DFT results

* NbW2Mo [#225], point defect Ta_Nb, 12.5% Ta: WC density of states within about 0.4 eV of the Fermi energy 0.482 states/eV per atom
* TiNb2Mo2Co [#139]: DFT (PBEsol) density of states within about 0.4 eV of the Fermi energy 0.857 states/eV per atom, Voigt–Reuss–Hill shear modulus 67.74 GPa, aggregate Young's modulus Y (VRH) 183.9 GPa, ΔE_mix vs. P4/mmm Ti3Mo2Co and P4/mmm Nb3Mo2Co -37.22 meV/atom, Poisson's ratio (Voigt–Reuss–Hill average) 0.357, vL (polycrystal) 5.880 km s⁻¹
* La3RhPt2In3 [#157], point defect V_In⁰, 27-atom cell: HSE06 hybrid DFT density of states within about 0.4 eV of the Fermi energy 0.591 states/eV per atom
* CaMg4Sn3 [#123], point defect Cd_Mg, 12.5% Cd: HSE06 hybrid DFT density of states within about 0.4 eV of the Fermi energy 0.170 states/eV per atom
* Ti2ZnO [#11], point defect N_i⁰, 32-atom cell: DFT (PBEsol) (remark: doubtful: it relaxed to a cell whose proportions differ from the given one's by over 8%) density of states within about 0.4 eV of the Fermi energy 0.641 states/eV per atom
* TiCoPt2Al2 [#6]: r2SCAN+rVV10 density of states within about 0.4 eV of the Fermi energy 0.654 states/eV per atom
* Mg3Y3Zn2Al [#157], point defect V_Zn⁰, 27-atom cell: DFT (PBEsol) density of states within about 0.4 eV of the Fermi energy 0.741 states/eV per atom
* CaPtGeSi2 [#107], point defect As_Ge, 1 in 9: DFT (PBEsol) density of states within about 0.4 eV of the Fermi energy 0.284 states/eV per atom
* CaMgNi2In4 [#38], point defect Cd_Ca, 1 in 4: HSE06 hybrid DFT density of states within about 0.4 eV of the Fermi energy 0.324 states/eV per atom
* CeRu2P2 [#139]: r2SCAN+D3(BJ)-ATM density of states within about 0.4 eV of the Fermi energy 1.010 states/eV per atom
* PdCuZnAl [#99], point defect Al_Pd⁰, 32-atom cell: optB88-vdW density of states within about 0.4 eV of the Fermi energy 0.264 states/eV per atom
* Ba2Ag4InSn3 [#115], point defect In_Ba⁰, 30-atom cell: HSE06 hybrid DFT density of states within about 0.4 eV of the Fermi energy 0.427 states/eV per atom
* AuIn [#194]: DFT (PBEsol) density of states within about 0.4 eV of the Fermi energy 0.405 states/eV per atom
* RuCo2GeSi2 [P4mm]: DFT (PBEsol) density of states within about 0.4 eV of the Fermi energy 0.575 states/eV per atom, spin polarization near the Fermi level -15.66 %, largest local magnetic moment (spin contribution) 0.568 μ_B
* NbMo3S4Se4 [#187], point defect As_Se (next to 3 Nb), 1 in 16: r2SCAN+D3(BJ) density of states within about 0.4 eV of the Fermi energy 0.220 states/eV per atom
* Pt3Ir2Al [#65]: DFT (PBEsol) density of states within about 0.4 eV of the Fermi energy 1.006 states/eV per atom
* Ti2Pd9Ge [#123]: BEEF-vdW density of states within about 0.4 eV of the Fermi energy 0.379 states/eV per atom
* D019 Fe3Ge [#194], point defect Ni_Fe, 8.33% Ni: DFT-LDA density of states within about 0.4 eV of the Fermi energy 1.022 states/eV per atom, spin polarization near the Fermi level -30.65 %, M_tot per cell 22.82 μ_B, largest local magnetic moment (spin contribution) 2.103 μ_B
* Ta12MoW5 [#2], close pair: HSE03 density of states within about 0.4 eV of the Fermi energy 0.845 states/eV per atom
* TiO [P-62m], Ga substituting for Ti (6-fold site), 1 in 18: BEEF-vdW density of states within about 0.4 eV of the Fermi energy 0.209 states/eV per atom
* ZrFeGa5 [P4/mmm], neutral Ga vacancy (12-fold site), 28-atom cell: HSEsol density of states within about 0.4 eV of the Fermi energy 0.302 states/eV per atom
* RuCu3Al6 [#156], point defect V_Al⁰ (site 3 of 6), 30-atom cell: DFT (PBEsol) density of states within about 0.4 eV of the Fermi energy 0.302 states/eV per atom
* TiMo [#221]: MN15-L density of states within about 0.4 eV of the Fermi energy 1.439 states/eV per atom
* chromium tetraboride [#71], point defect O_B, 1 in 24: r2SCAN-L density of states within about 0.4 eV of the Fermi energy 0.230 states/eV per atom
* AgCu8In3 [#8], point defect V_In⁰ (next to 3 Ag, 12 Cu and 1 In), 36-atom cell: DFT-LDA density of states within about 0.4 eV of the Fermi energy 0.354 states/eV per atom
* anti-ThCr2Si2-type La2BiO2, point defect Se_O, 1 in 10: r2SCAN meta-GGA density of states within about 0.4 eV of the Fermi energy 0.184 states/eV per atom
* NbGeAs [P4/nmm]: HSE06 hybrid DFT density of states within about 0.4 eV of the Fermi energy 0.210 states/eV per atom
* In3Ga3AsSb5 [#8]: r2SCAN meta-GGA density of states within about 0.4 eV of the Fermi energy 0.054 states/eV per atom
* ordered TiSe2.5S0.5 [#6]: rev-vdW-DF2 density of states within about 0.4 eV of the Fermi energy 0.216 states/eV per atom, ΔE_mix vs. P21/m TiS3 and P21/m TiSe3 3.842 meV/atom
* Mg6CrS8 [#225], point defect O_i⁰, 30-atom cell: HSE06 hybrid DFT density of states within about 0.4 eV of the Fermi energy 0.216 states/eV per atom, spin polarization near the Fermi level 41.71 %, M_tot per cell 4.004 μ_B, largest local magnetic moment (spin contribution) 2.965 μ_B
* V2Pd8As [P-1]: HSE06 hybrid DFT density of states within about 0.4 eV of the Fermi energy 0.383 states/eV per atom
* titanium disilicide [#153], point defect Zn_Si, 1 in 18: DFT-LDA density of states within about 0.4 eV of the Fermi energy 0.514 states/eV per atom